Computed values

At the LAK on r2SCAN geometries level, a Zn atom (bonded to 4 O; 3.91 Å from the defect) at interstitial H (charge -1; as a hydroxyl; nearest metals Zn at 2.4 Å, Ga at 2.6 Å, Zn at 2.6 Å, Ga at 2.7 Å and Zn at 2.8 Å) in non-crystalline In–Ga–Zn oxide with [In]:[Ga]:[Zn] = 1:1:4 (remark: such values missed their lab check; a learned potential made the glass; the structure isn't a minimum in HSE06; it may ionize in a larger cell; metals trap two of the electrons, and in HSE06 such forms are almost never as stable as charge +1; includes a lasting rearrangement of the glass) shows a nuclear quadrupole coupling constant C_Q of ⁶⁷Zn of 35.0 MHz.